HSE06@PBE run on ordered In0.5Ga0.5S0.5Se0.5 [R3m, No. 160], (0001) in-plane biaxial strain of +0.8% finished: calculated lowest direct bandgap = 1.125 eV
DFT-PBEsol run on ordered Cd0.5Zn0.5S [P3m1, No. 156] finished: calculated lowest direct bandgap = 1.283 eV
HSE03 run on 2H-copper aluminum oxide [P6_3/mmc, No. 194] finished: calculated lowest direct bandgap = 3.804 eV
DFT-HSE06 run on ordered CaHf0.5Zr0.5O3 [Fm-3m, No. 225], at the lattice parameters of Sr2HfZrO6 finished: calculated lowest direct bandgap = 5.030 eV
GW (G₀W₀@PBE) run on Sb2Se2Te [R3m, No. 160] (remark: doubtful: the step to a band edge, which was taken from another method's bands, may not hold here) finished: calculated lowest direct bandgap = 0.245 eV
HSE06@PBE run on Cd6S5Se [P3m1, No. 156] finished: calculated lowest direct bandgap = 1.622 eV
HSEsol run on La2Y2Lu2O9 [P3m1, No. 156], -2.4% [0001] uniaxial strain finished: calculated lowest direct bandgap = 5.241 eV
DFT-HSE06 run on ordered Ge0.75Si0.25 [R3m, No. 160] finished: calculated lowest direct bandgap = 0.886 eV
DFT-PBEsol run on SnHfO2S [P4/mmm, No. 123], under an applied pressure of 2 GPa finished: calculated lowest direct bandgap = 0.580 eV
HSE06@PBE run on Cs2LiInCl6 [Fm-3m] finished: calculated lowest direct bandgap = 4.090 eV
DFT-HSE06 run on AlBP2 [P-4m2] finished: calculated lowest direct bandgap = 1.444 eV
SCAN run on ordered AlIn0.5Ga0.5O3 [R3, No. 146] finished: calculated lowest direct bandgap = 3.482 eV